Simulation summary

We ran AM05 on GeSi9 [R3m] and found that its hole effective mass (harmonic mean over directions) is 0.197 m_e.
We ran mBJ on orthorhombic Ag2SO4 [Fddd] (-1% biaxial strain in the (100) plane) and found that its electron band mass is 0.56 m_e.
When W2TeO9 [Cmmm] (+4.5% shear strain between [001] and [010]) is calculated with DFT (PBE) (remark: doubtful), the electron band mass is 0.26 m_e.
When TiW3C2 [P63/mmc] is calculated with DFT (PBE) (remark: doubtful: it includes the strain energy of another functional's geometry), the E_form is 0.1 eV per atom.